First-principles data

PBEsol with a finer k-mesh on r²SCAN+rVV10 geometries predicts that a shorted capacitor of polar (Pca21) Hf0.5Zr0.5O2 (001) between Ti-ended TiN(111) electrodes (8 cation planes thick, ordered alloy, rock-salt TiN strained to fit the film, abrupt single-domain model, polarization counted from cubic fluorite, polarized from bottom to top, with one added O atom between cation planes 2 and 3 from the bottom, one per 79 Å², neutral cell) (remark: not checked against measurements; the film became distorted at an interface) has a formation energy of the added O (relative to O2 at 0 K, uncorrected) of -2.81 eV.
RPBE on r²SCAN+rVV10 geometries gives a shorted capacitor of polar (Pca21) Hf0.5Zr0.5O2 (001) between Mo(110) electrodes (8 cation planes thick, ordered alloy, bcc Mo strained to fit the film, abrupt single-domain model, polarization counted from cubic fluorite, polarized from bottom to top, with one added O atom between cation planes 3 and 4 from the bottom, one per 79 Å², neutral cell) (remark: not checked against measurements) a formation energy of the added O (relative to O2 at 0 K, uncorrected) of 1.90 eV.